Simulation summary

| Formula | Space group | Case | Theory | Remark | Result |
|---|---|---|---|---|---|
| diamond-cubic germanium | - | aluminum–indium defect pair (AlGe–InGe), net spin 1 μB at charge -1 and 0 μB at charge -2 | DFT-HSE06 | the pair isn't bound at some charges; such energies were too low in their lab check | photon energy of vertical emission on electron capture at charge -1, if radiative 0.19 eV; vertical photoionization energy for electron emission from charge state -2 0.49 eV; E$_{em}$ for hole capture at q = -2 (vertical, if radiative) 0.30 eV; vertical optical ionization energy, hole to the valence band, initial charge state -1 0.61 eV |
| monoclinic hafnium dioxide | P2$_{1}$/c, no. 14 | tungsten–vacancy defect pair (WHf–VO), on the O site with 4 Hf neighbours at a mean 2.20 Å, net spin 1 μB at charge +1 and 2 μB at charge 0 | HISS | the host also self-traps holes; such values missed their lab check | E$_{em}$ for hole capture at q = 0 (vertical, if radiative) 3.35 eV; vertical optical ionization energy, hole to the valence band, initial charge state +1 5.15 eV |
| ZB indium(III) phosphide | - | osmium on the indium site (OsIn), net spin 0 μB at charge +1 and 1 μB at charge 0 | DFT-HSE06 | such energies were too low in their lab check | photon energy of vertical emission on electron capture at charge +1, if radiative 0.17 eV; vertical photoionization energy for electron emission from charge state 0 0.52 eV; E$_{em}$ for hole capture at q = 0 (vertical, if radiative) 0.83 eV; vertical optical ionization energy, hole to the valence band, initial charge state +1 1.18 eV |
| monoclinic zirconium oxide | - | copper on the zirconium site (CuZr), net spin 1 μB at charge 0 and 0 μB at charge -1 | DFT-HSE06 | the spin is unsure; a lower electronic state was found; such energies were too low in their lab check | photon energy of vertical emission on electron capture at charge 0, if radiative 2.71 eV |